First-principles data

HSE06@PBE run on ordered CdS₀.₅Se₀.₅(112̄0) surface in #156, 8.4 Å thick film finished: ionization energy = 6.57 eV
PBE+U run on ordered Cd₀.₅Zn₀.₅O(1 0 0) surface in #31, 10.2 Å thick film (remark: doubtful: it includes the strain energy of another functional's geometry) finished: surface energy = 0.69 J/m2
DFT (LDA) run on TiSnS₄ in #156, antimony on the tin site (Sb_Sn), site fraction 1/4 (remark: doubtful: the moment doesn't fit the electron count, so bands are partly filled on this k-mesh) finished: calculated gap between filled and empty levels = 0.000 eV
HSEsol run on Pb₄S₂SeTe in #160 finished: calculated widest gap near the Fermi level = 0.874 eV, calculated gap between filled and empty levels = 0.874 eV